Ni6Pd5Ge6 [Amm2], (110) surface / the study of adsorption in HSE06 (starting from r2SCAN's structures) / E_ads of CO (HSE06) -1.56 eV
AgCuZnSiS4 [I-4], (110) surface, slab: large / the study of adsorption in HSE06 (starting from r2SCAN's structures) / E_ads of CO (HSE06) -0.63 eV